1. Pd2Si (P-62m), suspended (0001)-oriented film, 1.25 nm in thickness,, 7 atomic layers, both surfaces Pd/Si-terminated and cleaved 1.75 Å above the next Pd/Si layer: DFT (r2SCAN) (remark: this method missed its lab check on elements' work functions) WF 4.46 eV
2. 3C-GaP, complex of an O atom occupying a P lattice site and an O atom occupying a P lattice site (O(P)–O(P)), charge +2, C2v symmetry, local vibrational mode: the 3rd highest of 6 found about its light atoms, shared by the defect's O and O: PBEsol at r2SCAN's lattice (remark: may lie within the host's longitudinal optical band) harmonic wavenumber for a supercell of 64 lattice sites with single-k-point sampling 402 cm⁻¹
3. amorphous HfO2 with 6.7 OH per nm², band of the Hf-O stretch of OH bonded to two Hf (one mode per cell) at the reacting site before the step O-H* + O-HfCl3* → (O)2HfCl2* + HCl (earlier: HfCl4 binds at O-H and loses Cl as HCl), 1.2 nm² cell: rev-vdW-DF2 (remark: not checked against measurements; one small patch, and a learned potential made the glass; less sure, as it couples to atoms that were held) infrared band strength per cell for out-of-plane polarisation 3.2 km/mol
4. interstitial Al in amorphous HfAl2O5, total cell charge +3, mean over cells of the lowest-energy site: DFT (r2SCAN) (remark: this method missed its lab check; a learned potential made the glass) nearest-neighbour distance from Al 1.76 Å